First-principles data

Compound  Method  Energy of the triplet relative to the singlet [kJ/mol]
gaseous WH2(PH2)Cp  PBE0-D3(BJ)//ωB97X-D3(BJ)  17.1